DFT results

homogeneous gas reaction in which Si(CH₃)₄ and AlH₃ swap ligands to yield SiH(CH₃)₃ and AlH₂(CH₃)
functional: ωB97M-V//ωB97X-D3(BJ)
remark: not checked against measurements
activation enthalpy at 298 K (from separated reactants, singlet path): 90.0 kJ/mol

gas-phase reaction SiH2Me2 + NH3 → SiHMe2(NH2) + H2
functional: PBE0-D3(BJ)
remark: not checked against measurements; the barrier from the reactants' complex may be much higher
activation enthalpy at 298 K (one step, from separated reactants): 152.6 kJ/mol
activation entropy at 298 K and 1 bar (one step, from separated reactants): -141 J/(mol K)

gas-phase reaction V(OiPr)4 → VH(OiPr)3 + Me2CO
functional: ωB97M(2)//PBE0-D3(BJ)
remark: not checked against measurements; the saddle lies below the separated products
activation enthalpy at 298 K (one step): 182.1 kJ/mol

gas-phase reaction SiH3(NSi2H6) → SiH2 + disilazane, NSi2H6: disilylamido
functional: ωB97M-V//PBE0-D3(BJ)
remark: not checked against measurements
activation enthalpy at 298 K (one step): 296.6 kJ/mol
Gibbs energy of activation at 298 K and 1 bar (one step): 296 kJ/mol
Gibbs energy of activation at 500 K and 1 bar (one step): 294 kJ/mol
Gibbs energy of activation at 700 K and 1 bar (one step): 293 kJ/mol

the gas-phase reaction AlCp3 + H2O → AlCp2(OH) + CpH
functional: ωB97M(2)//PBE0-D3(BJ)
remark: not checked against measurements; the reactants first form a complex; the barrier from the reactants' complex may be much higher
activation enthalpy at 298 K (one step, from separated reactants): -29.0 kJ/mol

reaction of SiHCl₃ with N₂H₄ to form SiHCl₂NHNH₂ and HCl in the gas phase
functional: CCSD(T)//ωB97X-D3(BJ)
remark: the same calculation in ωB97M-V missed its lab check on activation energies
activation enthalpy at 298 K (from separated reactants, singlet path): 40.2 kJ/mol

the gas-phase silylation WH2Cp2 + SiH2Cl2 → WH(SiHCl2)Cp2 + H2
functional: PW6B95-D3(BJ)//ωB97X-D3(BJ)
remark: not checked against measurements
activation enthalpy at 298 K (from separated reactants, singlet path): 123.0 kJ/mol

gas-phase reaction Ta(OEt)5 + H2S → Ta(OEt)4(SH) + EtOH
functional: ωB97M-V//PBE0-D3(BJ)
remark: not checked against measurements; the saddle lies below the separated products; the barrier from the reactants' complex may be much higher
activation enthalpy at 298 K (one step, from separated reactants): 13.5 kJ/mol
Gibbs energy of activation at 298 K and 1 bar (one step, from separated reactants): 63 kJ/mol
Gibbs energy of activation at 500 K and 1 bar (one step, from separated reactants): 97 kJ/mol
Gibbs energy of activation at 700 K and 1 bar (one step, from separated reactants): 130 kJ/mol

Al(CH₃)₂Cl + Si₂H₆ → Al(SiH₃)(CH₃)Cl + SiH₃CH₃ (silylation, gas phase)
functional: PBE0-D3(BJ)//ωB97X-D3(BJ)
remark: not checked against measurements
activation enthalpy at 298 K (from separated reactants, singlet path): 116.6 kJ/mol

gas-phase reaction HfH4 + NH3 → HfH3(NH2) + H2
functional: CCSD(T)//PBE0-D3(BJ)
remark: not checked against measurements; the reactants first form a complex; the barrier from the reactants' complex may be much higher
activation enthalpy at 298 K (one step, from separated reactants): -21.6 kJ/mol

the gas-phase reaction ZnMe(O2CH) → ZnHMe + CO2
functional: ωB97M(2)//PBE0-D3(BJ)
remark: not checked against measurements
activation enthalpy at 298 K (one step): 145.4 kJ/mol

gas-phase reaction Hf(MeCp)2Me(OMe) → Hf(MeCp)2HMe + HCHO
functional: ωB97M(2)//PBE0-D3(BJ)
remark: not checked against measurements
activation enthalpy at 298 K (one step): 236.8 kJ/mol

gas-phase reaction HfCp2Cl2 + cyclo[NHSiH2NHSiH2] → Hf(NHSiH2NHSiH2(cyclo[CHCHCHCHCH]))CpCl2, second reactant: a molecular model of a silazane ring of two Si; surface modeled: silicon nitride
functional: PW6B95-D3(BJ)//ωB97X-D3(BJ)
remark: not checked against measurements; a structure keeps a stray imaginary mode
activation enthalpy at 298 K (from separated reactants, singlet path): 94.9 kJ/mol

gas-phase reaction TiCp(OMe)3 + H2 → TiH(OMe)3 + CpH
functional: ωB97M(2)//PBE0-D3(BJ)
remark: not checked against measurements
activation enthalpy at 298 K (one step, from separated reactants): 207.9 kJ/mol

the gas-phase reaction SiH2Cl2 + HF → SiH2FCl + HCl
functional: PBE0-D3(BJ)
remark: not checked against measurements; the barrier from the reactants' complex may be much higher
activation enthalpy at 298 K (one step, from separated reactants): 95.9 kJ/mol
activation entropy at 298 K and 1 bar (one step, from separated reactants): -133 J/(mol K)

gas-phase reaction SiHBr3 → SiBr2 + HBr
functional: ωB97M-V//PBE0-D3(BJ)
remark: this method missed its lab check on main-group barriers
activation enthalpy at 298 K (one step): 259.6 kJ/mol

the gas-phase reaction Al(CH3CH2CH2CH2)(CH3)2 → Al(C2H5)(CH3)2 + C2H4
functional: r2SCAN-D4//PBE0-D3(BJ)
remark: the same calculation in ωB97M-V missed its lab check on main-group barriers
activation enthalpy at 298 K (one step): 142.0 kJ/mol

gas-phase reaction Hf(CH3O)3Cp + cyclo[OSiH2OSiH2OSiH2] → Hf(OSiH2OSiH2OSiH2(cyclo[CHCHCHCHCH]))(CH3O)3, second reactant: a molecular model of a siloxane ring of three Si; surface modeled: silica
functional: PBE0-D3(BJ)//ωB97X-D3(BJ)
remark: not checked against measurements
activation enthalpy at 298 K (from separated reactants, singlet path): 118.6 kJ/mol

gas-phase reaction CoCp(CO) + B(OH)(OSiH3)2 → CoH(OB(OSiH3)2)Cp(CO), second reactant: a molecular model of boron's hydroxyl; surface modeled: silica
functional: ωB97M-V//ωB97X-D3(BJ)
remark: not checked against measurements
activation enthalpy at 298 K (from separated reactants, singlet path): 94.8 kJ/mol

homogeneous gas reaction in which BBr₃ and SiH₂Cl₂ swap ligands to yield BBr₂Cl and SiH₂BrCl
functional: PW6B95-D3(BJ)//ωB97X-D3(BJ)
remark: not checked against measurements
activation enthalpy at 298 K (from separated reactants, singlet path): 101.7 kJ/mol

gas-phase reaction Hf(CH3)2Cp2 + SiF(OH)(OSiH3)2 → Hf(OSiF(OSiH3)2)(CH3)2Cp + CpH, second reactant: a molecular model of a silanol beside a fluoride; surface modeled: silica
functional: PBE0-D3(BJ)//ωB97X-D3(BJ)
remark: not checked against measurements; part of the path wasn't followed, so the barrier may be higher
activation enthalpy at 298 K (from separated reactants, singlet path): 48.1 kJ/mol

the gas-phase reaction HfCp2(NMe2)2 → HfCp2H(NMe2) + MeN=CH2
functional: ωB97M(2)//PBE0-D3(BJ)
remark: not checked against measurements
activation enthalpy at 298 K (one step): 216.1 kJ/mol

the gas-phase reaction HfCp(OiPr)3 → HfCpH(OiPr)2 + Me2CO
functional: ωB97M(2)//PBE0-D3(BJ)
remark: not checked against measurements; the saddle lies below the separated products
activation enthalpy at 298 K (one step): 195.2 kJ/mol

gas-phase reaction H2O + SiH(NH2)3 → H2 + Si(OH)(NH2)3, second reactant: a molecular model of a hydride on nitride; surface modeled: silicon nitride
functional: CCSD(T)//ωB97X-D3(BJ)
remark: not checked against measurements
activation enthalpy at 298 K (from separated reactants, singlet path): 125.8 kJ/mol